In$_3$GaSe$_4$ (space group Cm), nanosheet, thickness 1 layer by HSE06+D3(BJ) (remark: doubtful) -> ionization energy 6.37 eV
SrCa$_2$Zn$_2$Ga$_2$ (space group R$\bar{3}$m) by r²SCAN -> E$_{form}$ -0.42 eV per atom
Li2PdBr6 (space group P-31m), neutral Br vacancy, 27-atom cell by rVV10 -> net μ$_{spin}$ per cell 1 μB, largest on-site spin moment 0.398 μB
CaCu$_2$Al$_2$ (space group I4/mmm) by HSE (remark: doubtful) -> electronic density of states near the Fermi level (within about 0.2 eV) 0.366 states/eV per atom
Sr$_2$LaYO$_8$ (space group Cm) by optB88-vdW -> electronic density of states near the Fermi level (within about 0.4 eV) 0.942 states/eV per atom
K4ZnSb2 (space group R-3m), (10-10) surface, 8.6 Å film by GGA-PBEsol -> ionization energy 2.39 eV
Rh (space group Fm-3m), V substituting for Rh, 6.25% V by r²SCAN -> unit-cell edge length a 3.794 Å, avg. dopant–NN distance (12 neighbors) 2.660 Å, per-atom volume change ΔV/V$_0$ -0.430 %
Zr$_3$SiN (space group Cmcm) by HSE -> calculated band-gap energy 0.00 eV
CuZnBi (space group Cmcm), sheet, 2 layers by r²SCAN (remark: doubtful) -> WF 3.98 eV
ScTiSi (space group P4/nmm) by GGA-PBEsol -> volume 17.6 Å3/atom
PtAgCuAl$_9$ (space group P4mm) by r²SCAN -> electronic density of states near the Fermi level (within about 0.4 eV) 0.284 states/eV per atom
ZnSi$_{34}$C$_{35}$ (space group R3) by GGA-PBEsol (remark: doubtful: the moment doesn't fit the electron count, so bands are partly filled on this k-mesh) -> largest on-site spin moment 0.068 μB